r2SCAN+SOC run on Rb2AgLuCl6 [Fm-3m] finished: SOC-induced valence-band spin splitting = 0.00 meV, spin-splitting coefficient αVB = 0.00 eV Å, energy separation of the spin-split conduction bands = 0.00 meV, spin-splitting parameter α of the conduction band = 0.00 eV Å
r2SCAN+SOC run on La2S3 [C2/m, no. 12] finished: SOC-induced valence-band spin splitting = 0.00 meV, spin-splitting coefficient αVB = 0.00 eV Å, energy separation of the spin-split conduction bands = 0.00 meV, spin-splitting parameter α of the conduction band = 0.00 eV Å
r2SCAN+SOC run on Be3(PO4)2·2H2O [C2/c, no. 15] finished: SOC-induced valence-band spin splitting = 0.00 meV, spin-splitting coefficient αVB = 0.00 eV Å, energy separation of the spin-split conduction bands = 0.00 meV, spin-splitting parameter α of the conduction band = 0.00 eV Å
r2SCAN+SOC run on MoAs2O7 [P21/c] finished: SOC-induced valence-band spin splitting = 0.00 meV, spin-splitting coefficient αVB = 0.00 eV Å, energy separation of the spin-split conduction bands = 0.00 meV, spin-splitting parameter α of the conduction band = 0.00 eV Å